Formula, Symmetry, Case, Method, Result
SnBiSbTe4, -, "atomically thin sheet, in-plane uniaxial ε = +3%, ⊥ shortest lattice translation", DFT-PBE, IP 5.1 eV
scandium aluminum gallium oxide (ScAlGa2O6), R3, -, MACE-MPA-0 (machine-learned potential), atomic volume 10 Å3/atom
indium gallium aluminum sulfide (InGa2AlS6), R3, -, MACE-MPA-0 (machine-learned potential), Voigt–Reuss–Hill shear modulus 22.40 GPa; VRH Young's modulus 61.61 GPa; elastic stiffness coefficient c11 131.5 GPa; elastic stiffness coefficient c12 77.53 GPa; elastic stiffness coefficient c13 47.41 GPa; elastic stiffness coefficient c33 135.7 GPa
ordered W0.5Mo0.5O3, Amm2, +3% strain applied along the [010] axis, DFT-PBE, atomic volume 15 Å3/atom